PET-MAD-S 1.6 (machine-learned potential) gives the Mn-Fe-Co compound Mn₂FeCo (Amm2, no. 38) a volume of 10 Å³ per atom. RPA@PBEsol gives Sc2OsAg (P4/mmm) (remark: doubtful: it includes the strain energy of another functional's geometry) a formation energy of -0.4 eV per atom. evGW0@PBEsol predicts that Ba₂SrTa₂O₈ (barium strontium tantalum oxide) (R-3m, no. 166) (on the lattice of Ba2SrV2O8) has a computed smallest direct gap of 6.465 eV. r²SCAN predicts that CsTcF₆ (cesium technetium fluoride) (R-3m, no. 166) (+3% biaxial strain in the (0001) plane) (remark: doubtful: two programs disagree under PBEsol) has a lattice constant a of 5.806 Å, a lattice constant c of 15.26 Å and a strain normal to the (0001) plane of -2.384 %. r²SCAN predicts that the Sr-Pd-In compound SrPd₂In (Pmma, no. 51) (+2% biaxial strain in the (001) plane) has a volume of 23 Å³ per atom. HSE predicts that the Ir-Co compound Ir₃Co (Imm2, no. 44) (spins up-up-down) has a net magnetic moment of 0.2 μB per atom. r²SCAN predicts that the Pt-Co-Al compound PtCo₅Al₆ (Cmmm, no. 65) (at 2 GPa) has a lattice constant a of 4.046 Å, a lattice constant b of 12.14 Å, a lattice constant c of 5.758 Å, a density of 7.653 g/cm³, a mean distance to the nearest neighbour of 2.438 Å and a shortest distance from Co to its first shell of neighbours of 2.420 Å. DFT-LDA gives BaNiS₂O₈ (R-3, no. 148) a largest spin moment on one atom of 1.613 μB. r²SCAN+rVV10 gives Bi₆SeTe₈ (P3m1, no. 156) a formation energy of -0.3 eV per atom. GGA-PBEsol gives the Nb-Mn-Co compound Nb₂Mn₃Co (R-3m, no. 166) a density of states within about 0.2 eV of the Fermi level of 1.112 states/eV per atom. GGA-PBEsol predicts that Ca₂NCl (R-3m, no. 166) (+3% shear strain between [1-100] and [11-20]) has a static dielectric constant of 14. HSE gives SiC (P-4m2, no. 115) (+1% biaxial strain in the (001) plane) a computed band gap of 0.0 eV. When unstrained SiC (α, P63mc) is measured, the band gap is 2.9 eV (indirect, approximate).